First-principles data

With r2SCAN+rVV10, we obtain for the Co adatom on pseudomorphic 2 ML Ti/Ta(110) (remark: not checked against measurements; functionals disagree on its spin; the added element's arrangement is assumed) a lowest-barrier direction's hop activation energy of 0.303 eV and an adatom–substrate atom exchange barrier of 0.782 eV. With HSE06 on r2SCAN geometries, we obtain for an O atom (bonded to 3 Ga at 1.82 to 1.99 Å) in amorphous In-Ga oxide (In:Ga = 1:2) (defect-free, quenched sample 4) (remark: such values missed their lab check; a learned potential made the glass) a ¹⁷O quadrupolar coupling constant C_Q of 5.60 MHz. Calculations on an antimony dopant on a silicon site in sinoite (disilicon dinitride oxide) (spin-polarized, total moment 1 μB at charge state -2 and 0 μB at charge state -3, not the lowest-energy structure but a metastable one at charge state -2) with HSE06 (remark: one charge is never the lowest (negative U); the same atoms are lower as another defect; such values missed their lab check) yield a structural relaxation energy of the q = -2 state from the atomic positions of the q = -3 state of 1.25 eV, a S_HR in charge state -2, from the geometry of charge state -3 of 32, a 1D effective phonon energy ħΩ, charge -2, -2/-3 CCD of 34 meV, a structural relaxation energy of the q = -3 state from the atomic positions of the q = -2 state of 1.28 eV, a S_HR in charge state -3, from the geometry of charge state -2 of 37 and a 1D effective phonon energy ħΩ, charge -3, -2/-3 CCD of 30 meV. Calculations on the aqueous oxidation of the Si-Si bond of SiH(OSiH3)(SiH3)-SiH3 (a cluster model of silicon's native oxide) by H2O2 with HF (3 further explicit waters, etchant at 1 mol/L, its parts already together, multistep oxidation) with ωB97M-V/SMD//B3LYP-D4 (remark: this method missed its lab check) yield an electronic energy of the reactant complex relative to the isolated reactants of -24.0 kJ mol⁻¹, an electronic energy of TS1 (Si–O bond formation and 2 H transfers) relative to the separated reactants of 22.1 kJ mol⁻¹, a ΔE_elec of the intermediate (adduct) vs. separated reactants of 17.9 kJ mol⁻¹, an electronic energy of the second transition state relative to the separated reactants (Si-O forms, Si-Si breaks, O-O breaks and 2 H transfers) of 58.8 kJ/mol and an E_elec(PC) rel. to isolated reactants of -560.8 kJ mol⁻¹.